| Compound | Space group | System | Functional | Remark | Result |
|---|---|---|---|---|---|
| bismuth indate | Pnma | - | r²SCAN | - | effective LO phonon energy ħω_LO 50 meV |
| LiVO2 | C2/m | - | r2SCAN+U and HSE06 | - | ε(0) 13.9 |
| copper zinc tin sulphide | I-4 | evaluated at temperature T = 300 K | r²SCAN | - | cubic anharmonic force as a percentage of the harmonic force at classical thermal displacements 22; percentage contribution of four-phonon processes to the scattering of heat-carrying phonons 17; percentage contribution of tunneling to thermal conductivity 1 |
| BaSr₂WO₆ | P2₁/c | - | r²SCAN | has imaginary modes | wavenumber of the most imaginary phonon mode -74 cm^-1; frequency of the highest phonon mode 789 cm^-1 |
| lunar caustic phase II | - | free carriers (electrons) | HSE06 + SOC | - | S (600 K, doping 1e+18 cm⁻³) -640 μV K⁻¹; S (600 K, doping 1e+19 cm⁻³) -442 μV K⁻¹; S (600 K, doping 1e+20 cm⁻³) -251 μV K⁻¹; S (600 K, doping 1e+21 cm⁻³) -100 μV K⁻¹ |
| YSiF₇ | P2₁ | - | r²SCAN | signs depend on the cell's orientation | e34 component of the piezoelectric stress tensor 0.01 C m⁻²; e36 component of the piezoelectric stress tensor -0.01 C m⁻² |
| La₄N₂Te₂S | C2/m | p-type transport | r2SCAN + SOC | The undoped crystal's own electrons and holes change the coefficient by 10 μV/K or more up to 10¹⁹ per cm³ at 900 K, and the second set's often at heavier doping and lower temperature too. Those values hang on the gap, and on giving electrons and holes the same relaxation time. r2SCAN usually makes a gap too narrow. HSE06 gives these bands a gap of 1.10 eV | (PF/τ)_max (300 K) 5.1 ×10¹⁰ W/(m K² s); (PF/τ)_max (600 K) 16 ×10¹⁰ W/(m K² s); (PF/τ)_max (900 K) 25 ×10¹⁰ W/(m K² s) |
| SrCaCo(PO₄)₂ | P-1 | evaluated at temperature T = 600 K | r2SCAN+U | - | cubic anharmonic force as a percentage of the harmonic force at classical thermal displacements 19; percentage contribution of four-phonon processes to the scattering of heat-carrying phonons 19; percentage contribution of tunneling to thermal conductivity 45 |
| In₃SnO₆ | R-3 | - | r²SCAN | without LO-TO splitting | top zone-centre optical mode 583 cm^-1 |
| B20 ruthenium monosilicide | - | p-type transport | r2SCAN + SOC | The undoped crystal's own electrons and holes change the coefficient by 10 μV/K or more up to 10¹⁹ per cm³ at 300 K, up to 10²¹ at 600 K and up to 10²¹ at 900 K, and the second set's often at heavier doping and lower temperature too. Those values, of which some even have their sign reversed, hang on the gap, and on giving electrons and holes the same relaxation time. HSE06 gives these bands a gap of 0.64 eV | (PF/τ)_max (300 K) 20 ×10¹⁰ W/(m K² s); (PF/τ)_max (600 K) 43 ×10¹⁰ W/(m K² s); (PF/τ)_max (900 K) 29 ×10¹⁰ W/(m K² s) |
| Y₃SbO₃ | C2/m | - | r²SCAN | - | vibrational contribution to the free energy at 50 K 46 meV/atom; vibrational contribution to the free energy at 100 K 44 meV/atom; vibrational contribution to the free energy at 200 K 29 meV/atom; vibrational contribution to the free energy at 298 K 6 meV/atom; vibrational contribution to the free energy at 600 K -106 meV/atom; vibrational contribution to the free energy at 1000 K -312 meV/atom |
| CdSbP | C2 | - | r2SCAN and r2SCAN+rVV10 | signs depend on the cell's orientation | Pockels coefficient r32 -3.12 pm/V; Pockels coefficient r52 1.89 pm/V; Pockels coefficient r22 -1.29 pm/V; Pockels coefficient r61 1.20 pm/V; Pockels coefficient r41 0.74 pm/V; Pockels coefficient r63 0.70 pm/V |
| Cu2MgSiTe3S | Cm | holes | HSE06 + SOC | - | S (900 K, doping 1e+18 cm⁻³) 662 μV K⁻¹; S (900 K, doping 1e+19 cm⁻³) 465 μV K⁻¹; S (900 K, doping 1e+20 cm⁻³) 281 μV K⁻¹; S (900 K, doping 1e+21 cm⁻³) 135 μV K⁻¹ |
| Ruddlesden-Popper Rb₃Cd₂Cl₇ | - | - | r2SCAN+rVV10 | - | cell volume per atom 29.4 A^3/atom |
| ThNCl | P4/nmm | at 300 K | r²SCAN | - | phonon frequency below which 50% of the heat is carried 84 cm^-1; phonon frequency below which 90% of the heat is carried 431 cm^-1 |
| Ru2SbAs3 | Pm | at 300 K | r²SCAN | - | frequency at 50% cumulative lattice thermal conductivity for 100 nm grains 122 cm^-1; frequency at 90% cumulative lattice thermal conductivity for 100 nm grains 198 cm^-1 |